polar orthorhombic (Pca21) HfO2 with La on 12.5% of the cation sites and compensating vacancies on 3.12% of the O sites, clamped to the polar phase's (001) plane at 0% biaxial strain, in its own lowest orientation, one quasi-random Hf28La4O62 cell by r2SCAN+rVV10 (remark: not checked against measurements) → shortest edge of the pseudocubic cell 5.094 Å, middle edge of the pseudocubic cell 5.143 Å, longest edge of the pseudocubic cell 5.269 Å
monoclinic ZrO2 (space group P21/c), F on O's site next to interstitial F, charge -1, spin 1/2, on the O site with 3 Zr at a mean 2.09 Å, about C1 symmetry, nucleus: Zr with 6 O at 2.13 to 2.30 Å and 2 F at 2.31 to 2.52 Å, with the most spin by PBEsol on HSE06 geometries (remark: hardly checked against measurements for such a metal; much of the isotropic part may be the PAW potential's error; the isotropic part is numerically unsure by about 3 MHz; the orbital term is left out, and may be large; the isotropic part lacks core polarization) → isotropic ⁹¹Zr hyperfine coupling a 57.5 MHz
La at the coincidence interface of Mo(001) with TiN(001), one solute atom per 0.79 nm², matched at 8:9 surface cells, rotated by 45°, TiN strained by -0.7% and -0.7% by DFT (r2SCAN) (remark: not checked against measurements; an idealized interface, with no sites tried inside the TiN) → free-surface segregation energy from a substitutional site in bulk Mo (negative if bound) (solute on the Mo fracture surface) -5.57 eV
Si3Ge (P-4m2) with Ga on 1.56% of the Ge sites (1.9×10²⁰ cm⁻³), ordered alloy, periodic array of neutral dopants, at the undoped r2SCAN lattice, no spin-orbit coupling by DFT (r2SCAN) (remark: not checked against measurements) → Fermi level below the valence band edge 0.117 eV, Fermi level below the conduction band edge 0.643 eV
anatase TiO2, Ge at the Ti position (Ge_Ti), M_tot = 1 μ_B at q = +1, M_tot = 0 μ_B at q = 0 by DD-r2SCAN (remark: such values missed their lab check) → vertical emission energy if radiative (electron capture at charge +1) 1.63 eV
solid Fe(C7H3N2)(C5H5) (C7H3N2 has SMILES N#CC1=CC=CC1=C=[N-]), molecular solid crystallizing in P21/m, primitive cell containing 2 formula units by rev-vdW-DF2 (remark: this method missed its lab check on differences between like compounds; this functional's sublimation energies depend on the pseudopotentials) → static sublimation energy (no vibrations) 119.7 kJ/mol, sublimation enthalpy at 298 K 114.0 kJ/mol, energy to separate the crystal into unrelaxed molecules 121.8 kJ/mol, energy change of a free molecule on relaxing from its shape in the crystal -2.1 kJ/mol
amorphous In-Zn oxide (In:Zn = 1:1), In atom (bonded to 6 O; 3.17 Å from the defect) at interstitial H (charge +1; as a hydroxyl; nearest metals Zn at 2.5 Å, Zn at 2.5 Å, In at 2.7 Å, In at 3.0 Å and In at 3.0 Å) by DFT (r2SCAN) (remark: not checked against measurements; a learned potential made the glass; without the cell's charged background, about 0.2 eV higher per unit of positive charge; with the core hole its sign may differ) → initial-state In 1s binding-energy shift (relative to its element's mean in the defect-free film) 0.13 eV, initial-state In 1s binding-energy shift (relative to the same atom without the defect) 0.00 eV
fluorinated monoclinic HfO2(-111), with 18.3 F per nm², reaction Hf(tfac)2* + 2 F* → Hf vacancy + HfF2(tfac)2(g) (tfac = trifluoroacetylacetonate) at a top Hf atom (originally bonded to 6 F; already out on the surface, 6.3 Å from its lattice site), in a rebuilt form of the surface, 1.31 nm² cell by RPBE//r2SCAN+rVV10 (remark: not checked against measurements; crowded by its periodic images; the surface has many rebuilt forms, and lower ones may exist; the surface is metastable, as it has a lower form) → desorption energy of the etch product 0.31 eV
α-cristobalite SiO2(101) with 4.9 single silanols per nm², band of the symmetric W-F stretch of F bonded to W (one mode per cell) at the reacting site after the step O-SiMe3* + WF6 → O-WF5* + SiMe3F (earlier: SiMe3(NMe2) binds at O-H and loses NMe2 as HNMe2), 1.6 nm² cell by rev-vdW-DF2 (remark: not checked against measurements; the product may have lower forms; less sure, as it couples to atoms that were held) → infrared intensity (per cell, field normal to the surface) 68 km/mol
otherwise clean AlN(10-10), reaction B(C2H5)3(g) + NH2* → NH(B(C2H5)2)* + C2H6(g) (exchange with a surface group; the two bonds swap partners) at a surface Al atom, a neighbouring N bears H, 1.23 nm² cell by r2SCAN+rVV10 → change in the cell's outward dipole (at the transition state, from the surface before the step) 0.11 e Å, change in the cell's outward dipole (after the step, with any gaseous product gone, from the surface before the step) 0.07 e Å
bare tetragonal SrTiO3(001), SrO-ended, ordered monolayer of C6H6O (R-OH → RO* + H*, R = phenyl, H* on a surface anion), 2-molecule cell, 2.2 molecules/nm² by optB88-vdW on rev-vdW-DF2 geometries (remark: not checked against measurements) → reaction energy per molecule (from the uncoated surface and the gas, negative if favourable) -2.22 eV
polar Pca2₁ phase of ZrO2 with 6.25 cat.% Ba and compensating vacancies on 3.12% of O sites, (001) film with εxx = εyy = +2% in the film plane, one Zr30Ba2O62 SQS supercell, homogeneous reversal via space group Pbcm, O atoms traversing the cation planes by DFT-PBEsol (remark: the same calculation in r2SCAN+rVV10 missed its lab check; real films switch at far lower fields) → intrinsic coercive field from the path's steepest slope (forward) 14.8 MV/cm, intrinsic coercive field from the path's steepest slope (backward) 14.7 MV/cm
quartz-type GeO2, Al-Y pair (Al_Ge–Y_Ge), ground-state structure at each charge state q by DD-r2SCAN (remark: the pair may not be bound; not checked against measurements) → lowest principal value of the elastic dipole (positive if it expands the crystal) (charge -2, Fermi level at the valence band top) 1.6 eV, middle principal value of the elastic dipole (positive if it expands the crystal) (charge -2, Fermi level at the valence band top) 4.0 eV, highest principal value of the elastic dipole (positive if it expands the crystal) (charge -2, Fermi level at the valence band top) 7.2 eV
H-covered 3C-SiC(001)-2×1, reaction SiHCl(g) + H* → SiH2Cl* (insertion in a surface bond) at a surface Si atom, 1.52 nm² cell by rev-vdW-DF2//r2SCAN+rVV10 (remark: not checked against measurements) → adsorption energy before reaction (negative if bound) -0.65 eV, reaction energy (from the separated reactants to the product) -1.97 eV
bare monoclinic-phase HfO2 (-111) substrate, surface O atom (bonded to 2 Hf, and to Co of the adsorbate; 0.1 Å above the adsorbate-free surface's top heavy atom) beside reacted dicobalt hexacarbonyl tert-butylacetylene (rearranged), adsorption density 0.76 nm⁻² by r2SCAN ΔSCF on r2SCAN+rVV10 geometries (remark: its lab check passed, but had no case like this; other products may be lower) → initial-state part of the O 1s shift (relative to the substrate's own line) -0.38 eV
missing O atom near the interface of noncrystalline SiO2 with the β-Ga2O3(-201) surface, site with 3 Ga nearest neighbours, 0.9 Å into β-Ga2O3 from interface 2 by hybrid DFT (HSE06) (remark: one site in one model; a metastable level; not converged with the cell's size; this method missed its lab check) → transition level above valence band of β-Ga2O3 (+2/+1) 2.91 eV, transition level below conduction band of β-Ga2O3 (+2/+1) 1.28 eV, transition level above valence band of amorphous SiO2 (+2/+1) 3.28 eV, transition level below conduction band of amorphous SiO2 (+2/+1) 4.19 eV
reaction ScCp2Cl* → Sc(cyclo[CCHCHCHCH])CpCl* + H* on Al/Sc-terminated Al3Sc(111) precovered with 2.5 (Cp) per nm², periodic surface cell of 2.03 square nanometres by r2SCAN+rVV10//rev-vdW-DF2 (remark: the same calculation in rev-vdW-DF2 missed its lab check on clean surfaces' barriers; an adsorbed state may be short-lived; the surface itself rearranges) → activation barrier from the adsorbed reactant 1.18 eV
amorphous In-Ga-Zn oxide (In:Ga:Zn = 3:2:1), O atom (neighbours In at 2.16 Å (which has 5 O), In at 2.17 Å (6 O), In at 2.28 Å (4 O), In at 2.59 Å (5 O); 3.4 Å from the defect) at an O vacancy (charge 0; the missing O was bonded to 2 In and 2 Ga; nearest metals In at 2.1 Å, In at 2.1 Å, Ga at 2.1 Å, Ga at 2.4 Å and In at 3.5 Å) by LAK with a full core hole on r2SCAN geometries (remark: such values missed their lab check; a learned potential made the glass) → shift of the onset of the O K-edge absorption (relative to the same atom without the defect) -0.71 eV, shift of the centroid of the O K-edge absorption (relative to the same atom without the defect) 0.05 eV
rhombohedral Sb2Te3 (space group R-3m), Rh at the Sb position (Rh_Sb) by r2SCAN+rVV10 with HSE06 band edges (remark: this method missed its lab check) → only stable charge 0.00 e
a free-standing (-201) film of 6 cation layers cut from θ (C2/m) Al2O3, indexed on a 11.8 × 2.9 × 5.6 Å cell, 2×1 cell, with 2 H2O taken up on each face per 41 Å² cell by r2SCAN on r2SCAN+rVV10 geometries (remark: not checked against measurements; sensitive to the arrangement of H) → magnitude of the difference between its faces' vacuum levels 0.01 eV
Ta at the coincidence interface of Rh(111) with Ta-terminated WC-type TaN(0001), 1 solute per 1.00 nm², 16:13 surface unit cell match, twist angle 13.9°, TaN strain 1.5% and 1.5% by DFT-PBEsol (remark: the same calculation in r2SCAN missed its lab check; an idealized interface, with no sites tried inside the TaN; the conductor would break within itself first) → Rice-Wang change in the work of separation per solute atom (negative if embrittling) (solute on the TaN fracture surface) 3.50 eV
wurtzite-structure ZnS with 33.3% of its cation sites occupied by Mg, 0 GPa, one Zn32Mg16S48 quasirandom supercell, spatially uniform +P to −P switching through P6_3/mmc by DFT (LDA) (remark: the same calculation in r2SCAN+rVV10 missed its lab check; real films switch at far lower fields) → intrinsic coercive field from the path's steepest slope (forward) 31.6 MV/cm, intrinsic coercive field from the path's steepest slope (backward) 31.6 MV/cm
H-terminated Ge(100)-(2×1) (one H per dimer atom), band of the C-C stretch of CH3 bonded to C (mixed with the rock of CH3 bonded to C; one mode per cell) at the reacting site after the step Ge-H* + Hf(NEtMe)4 → Ge-NEtMe* + HfH(NEtMe)3, slab model with a cell area of 1.3 nm² by DFT-PBEsol (remark: the product may have lower forms) → harmonic wavenumber 1049 cm-1
aqueous cleavage of the Ge-O bond of Ge(GeH3)3-OH (a cluster model of germanium) by F⁻, 3 additional explicit water molecules, 1 M etchant, associative mechanism by ωB97M-V/SMD//B3LYP-D4 (remark: this method missed its lab check; rough, as its top isn't a saddle) → gas-phase electronic part of the Gibbs energy barrier at 25 °C -46.8 kJ/mol, continuum solvation part of the Gibbs energy barrier at 25 °C 59.3 kJ/mol, zero-point part of the Gibbs energy barrier at 25 °C 6.1 kJ/mol, thermal enthalpy part of the Gibbs energy barrier at 25 °C -1.1 kJ/mol
diamond (C), Mg-Si pair (Mg_C–Si_C), charge -1, spin 1/2, about Cs symmetry, nucleus: Mg with 9 C at 1.80 to 2.22 Å and 1 Si at 2.22 Å, part of the defect, 1.8 Å from the atom with the most spin by r2SCAN on HSE06 geometries → quadrupole coupling eQVzz/h of ²⁵Mg -16.9 MHz, net spin on the atom (in its Voronoi cell) 0.022 electrons
freestanding ZnO thin film with (0001) orientation and 6 cation layers derived from the wurtzite structure (P63mc), 2×2 cell (36 Å²), adsorbed ion pairs at 4 per cell, F⁻ on the positive face, H⁺ on the negative face by r2SCAN on r2SCAN+rVV10 geometries (remark: not checked against measurements; the relaxation didn't fully converge; unsure, as the film's gap is nearly or fully closed in r2SCAN+rVV10; without spin, though a triplet is lower in r2SCAN+rVV10; includes the effect of the field from its faces' net charge) → excess energy per surface area (mean of both faces, relative to the crystal and free HF at 0 K) 0.919 J/m², energy relative to the bulk wurtzite (P63mc) phase and free HF at 0 K 172.8 meV per cation
Ti(CH3)Cl2(a) → TiCl2(a) + CH3(a), TiN(100), N/Ti termination by harmonic transition-state theory on r2SCAN+rVV10//rev-vdW-DF2 (remark: the same calculation in rev-vdW-DF2 missed its lab check on barriers) → log10 of the forward rate constant in s⁻¹ (200 °C) -0.2, log10 of the forward rate constant in s⁻¹ (300 °C) 2.0, log10 of the forward rate constant in s⁻¹ (400 °C) 3.6, log10 of the backward rate constant in s⁻¹ (300 °C, per site at unit coverages) 6.3
reaction Ni(tmeda)Cl2* → NiCl2* + tmeda* on Al/Ni-terminated NiAl(110) precovered with 11.0 H per nm², 1.64 nm² cell, tmeda: tetramethylethylenediamine by r2SCAN+rVV10//rev-vdW-DF2 (remark: the same calculation in rev-vdW-DF2 missed its lab check on clean surfaces' barriers; any barrier to entering the layer is left out; only an estimate, as no saddle converged; may be bound too weakly, as this method favours another spin) → energy of the transition state relative to the gas-phase reactant -0.92 eV
amorphous indium gallium oxide with an atomic In:Ga ratio of 1:1, O atom (bonded to 1 In and 2 Ga; to 3 Ga without the defect; 1.50 Å from the defect) at an O vacancy (charge +2; the missing O was bonded to 1 In and 2 Ga; nearest metals Ga at 1.7 Å, Ga at 1.8 Å, In at 2.1 Å, Ga at 2.9 Å and Ga at 3.2 Å) by HSE06 on r2SCAN geometries (remark: such values missed their lab check; a learned potential made the glass; includes a lasting rearrangement of the glass) → quadrupole coupling C_Q of ¹⁷O 4.08 MHz
cubic Y2O3, F-Hf pair (F_O–Hf_Y), charge -1, spin 1/2, on the Y site with 6 O at a mean 2.28 Å, about C1 symmetry, nucleus: O with 4 Y at 2.22 to 2.30 Å, 4.07 Å from the atom with the most spin by hybrid DFT (HSE06) → isotropic ¹⁷O hyperfine coupling a -17.3 MHz, axial ¹⁷O hyperfine coupling b (A∥ = a + 2b) -3.78 MHz, quadrupole coupling eQVzz/h of ¹⁷O 0.93 MHz, field-gradient asymmetry η 0.79, net spin on the atom (in its Voronoi cell) 0.070 electrons, net s spin on the atom (in its PAW sphere) 0.002 electrons
amorphous In-Ga-Zn oxide (In:Ga:Zn = 2:1:2), O atom (bonded to 3 Ga; to 1 In and 2 Ga without the defect; 3.75 Å from the defect) at interstitial H (charge -1; as a hydroxyl; nearest metals Ga at 2.3 Å, Zn at 2.4 Å, In at 2.9 Å, Zn at 3.1 Å and In at 3.3 Å) by HSE06 on r2SCAN geometries (remark: such values missed their lab check; a learned potential made the glass; the structure isn't a minimum in HSE06; metals trap two of the electrons, and in HSE06 such forms are almost never as stable as charge +1; includes a lasting rearrangement of the glass) → quadrupole coupling C_Q of ¹⁷O 6.49 MHz
interstitial oxygen near the interface between amorphous Al2O3 and monolayer MoS2, 2.1 Å into amorphous Al2O3 from interface 1, bonded to 1 Al + 1 O at charge +2 and to 2 Al + 1 H at charge -2 by HSE06+D3(BJ) (remark: one site in one model; the glass itself may hold the carrier; includes a wider rearrangement of the stack; not converged with the cell's size; an unsure charge correction; this method missed its lab check; includes rebonding) → mass-weighted displacement ΔQ between the charge states (+2/0) 19.4 amu^½ Å